First-principles data

bixbyite In2O3 (space group Ia-3), germanium–carbon defect pair (Ge_In–C_O), charge +3, C1 symmetry, local vibrational mode: the 2nd highest of 4, mainly a stretch of O-C | RPBE at r²SCAN's lattice (remark: its lab check passed, but had no case like this) | harmonic frequency 1289 1/cm
adsorbate-free amorphous HfO2, top Hf atom (originally bonded to 5 O) carrying 1 CF3COO (the surface has 1 H on its O atoms), 1.19 nm² cell | r²SCAN+rVV10 (remark: one patch of a glass that a learned potential made) | Bader net atomic charge (NAC) of Hf 2.73 e | net Bader charge of all ligands -0.76 e | Δz(Hf), outward positive 0.10 Å | d_min(Hf–surface) 2.03 Å | CN of Hf to the surface (remaining bonds, excluding ligands) 5
AlF adsorbed on the Ru (0001) facet | rev-vdW-DF2 | ZPE change on adsorption 0.04 eV | Bader net charge Q_ads 0.93 e | ΔΦ upon adsorption (1 adsorbate per 1.02 nm²) 0.45 eV | highest unscaled harmonic adsorbate frequency ω_max 828 1/cm
gas-phase reaction HfCl4 + cyclo[CH2SiH2CH2SiH2] → Hf(CH2SiH2CH2SiH2Cl)Cl3, second reactant: a molecular model of a carbosilane ring of two Si; surface modeled: a low-k organosilicate | ωB97M-V//ωB97X-D3(BJ) (remark: another of the model's groups binds in the highest saddle, which may lie too low) | Eckart tunneling correction factor for the highest transition state at 100 °C 1 | Eckart tunneling correction factor for the highest transition state at 200 °C 1 | Eckart tunneling correction factor for the highest transition state at 300 °C 1 | Eckart tunneling correction factor for the highest transition state at 400 °C 1
amorphous Al2O3 with 7.2 OH per nm², SiH4 adsorbed, 1.11 nm² cell | rev-vdW-DF2//r²SCAN+rVV10 (remark: not checked against measurements; includes a surface proton's move; one patch of a glass that a learned potential made; the slab has a lower form) | adsorption energy of the intact molecule, negative when bound -0.36 eV
gas-phase reaction e + CoO(OH)2 → Co(OH)2 + O⁺ + 2e | PBE0-D3(BJ)//ωB97X-D3(BJ) (remark: not checked against measurements) | 0 K thermochemical threshold energy 16.11 eV
hcp Co (space group P63/mmc), Cu migration by the vacancy mechanism, path: the lowest for long-range travel, on Co's site, paired with a vacancy of Co | RPBE (remark: a rival form or path lies close; this method missed its lab check) | migration barrier at a hydrostatic volumetric strain of -1.5% 0.894 eV | migration barrier at a hydrostatic volumetric strain of +1.5% 0.828 eV | hopping barrier for (001) biaxial strain of -2% 0.931 eV | hopping barrier for (001) biaxial strain of +2% 0.723 eV | lowest migration barrier over all orientations with uniaxial stress along [100] giving -1% strain 0.825 eV | lowest migration barrier over all orientations with uniaxial stress along [100] giving +1% strain 0.821 eV
gas-phase reaction MoO2Br2 + Si(OSiH3)3 → MoO2Br + SiBr(OSiH3)3, second reactant: a molecular model of an E′ centre, which is a threefold Si with an unpaired electron; surface modeled: silica | ωB97M-V//ωB97X-D3(BJ) (remark: not checked against measurements; the pair has a much lower bound form, so the molecule may stay on the site instead) | enthalpy of reaction at 298 K -98.9 kJ/mol | reaction Gibbs free energy (T = 100 °C, p = 1 bar) -98.6 kJ/mol | reaction Gibbs free energy (T = 200 °C, p = 1 bar) -98.7 kJ/mol | reaction Gibbs free energy (T = 300 °C, p = 1 bar) -98.9 kJ/mol | reaction Gibbs free energy (T = 400 °C, p = 1 bar) -99.1 kJ/mol
amorphous 2:1:1 indium-gallium-zinc oxide, O atom (bonded to 3 In and 1 Zn; 3.45 Å from the defect) at an O vacancy (charge +2; the missing O was bonded to 2 In, 1 Ga and 1 Zn; nearest metals Zn at 2.2 Å, Ga at 2.4 Å, In at 2.4 Å, In at 2.6 Å and Zn at 3.5 Å) | HSE06 on r²SCAN geometries (remark: such values missed their lab check; a learned potential made the glass) | ¹⁷O quadrupolar coupling constant C_Q 2.04 MHz
an isolated pair of neutral Sc and Sn atoms, lowest electronic state found, head-on collision, by centre-of-mass energy | scalar-relativistic PBE0 (remark: not checked against measurements) | distance of closest approach r0 at E = 1 eV 2.073 Å | distance of closest approach r0 at E = 3 eV 1.925 Å | distance of closest approach r0 at E = 10 eV 1.688 Å | distance of closest approach r0 at E = 30 eV 1.428 Å | distance of closest approach r0 at E = 100 eV 1.121 Å | distance of closest approach r0 at E = 300 eV 0.845 Å
bare (110) face of tungsten, reaction HfCp(NMe2)3 → C11H22HfN3* + H* (by C-H scission; HfCp(NMe2)3 = (cyclopentadienyl)tris(dimethylamido)hafnium) at a full inhibitor layer of N,N-dimethylaniline (bound by PhNMe2 → C8H10N* + ½ H2; 2.0 per nm²), less one molecule per cell,, 1.48 nm² cell | r²SCAN+rVV10 | TS bond length of the reacting C–H pair 1.51 Å | TS bond length of the reacting H–W pair 1.83 Å | TS bond length of the reacting C–W pair 2.20 Å
amorphous-phase Si4O5N2, one NO molecule, at one cell's lowest site, centred 2.6 Å from the nearest atom of the undisturbed glass, closest contact N to O 2.75 Å | PBE0-D3(BJ) on r²SCAN+rVV10 geometries (remark: not checked against measurements; a learned potential made the glass; the search can miss sites where the gas takes an electron or reacts) | E_sol (vs. free gas, < 0 if bound) -0.21 eV
3C-SiC (space group F-43m), interstitial argon (Ar_i) diffusion, path: the lowest for long-range travel, charge 0 | DFT-r2SCAN (remark: not checked against measurements) | lowest eigenvalue of the saddle-point elastic dipole tensor relative to the orientation-averaged ground state (positive for lattice expansion) -13.0 eV | ΔP2 (ΔP1 ≤ ΔP2 ≤ ΔP3), principal values of the saddle-point elastic dipole minus the orientation-averaged ground-state dipole, positive = expansive 2.3 eV | maximum eigenvalue of the elastic dipole difference P_saddle − ⟨Pgs⟩, with ⟨ ⟩ the average over orientations (positive = expansive) 23.9 eV
gas-phase reaction NiF2 → NiF + F | r²SCAN+rVV10//PBE0-D3(BJ) | reaction enthalpy at 298 K 519.9 kJ/mol
dissociation of adsorbed SiICH3 into adsorbed CH3 and SiI on the Si-terminated Mo3Si(110) surface | optB88-vdW//rev-vdW-DF2 (remark: not checked against measurements) | ΔEr (each adsorbed species calculated separately) 0.39 eV
gaseous Mo(CO)2(PF3)⁺, cation of: dicarbonyl(trifluorophosphine)molybdenum | ωB97M-V//ωB97X-D3(BJ) | multiplicity of the most stable spin state 2